Ga migration by the interstitial mechanism in ZnS [F-43m] (zinc-blende, charge +3) was studied in HSE06, where its 3D migration barrier equals 2.14 eV.

Within CCSD(T) embedded in RPA+, Au interstitial migration in indium gallium arsenide InGaAs₂ (ordered zinc-blende, q = +1) (remark: The program warned of gap_may_close; The region's orbitals weren't clearly set apart from the rest in both structures, so the two regions may not be alike) is found to have a diffusion barrier in the (0 0 1) plane of 0.49 eV.

Sn interstitial migration in GeO₂ [P3₁21, #152] (α-quartz, q = +2) was studied in HSE06, where its energy barrier for migration along [0 0 1] equals 0.19 eV.

Cu migration by the interstitial mechanism in TiO2 (anatase, charge +1) was studied in RPA+ on r2SCAN's orbitals (remark: this method missed its lab check), where its 3D migration barrier equals 0.61 eV.

Zn interstitial migration in BN (hexagonal, q = +2) was studied in RPA+ on r2SCAN's orbitals (remark: this method missed its lab check), where its diffusion barrier in the (0 0 1) plane equals 0.32 eV.

Within HSE06, Ag migration by the interstitial mechanism in ZnTe (zinc-blende, charge +1) (remark: this method missed its lab check) is found to have a 3D migration barrier of 0.25 eV.

Within r²SCAN, Ru interstitial migration in CSi (3C, q = +2) (remark: this method missed its lab check) is found to have a 3D migration barrier of 3.18 eV.

Ti diffusion via vacancies in MoSi2-type PdTi₂ [I4/mmm, #139] (path: the easiest) was studied in r2SCAN on a learned potential's paths, where its barrier height for migration equals 0.66 eV.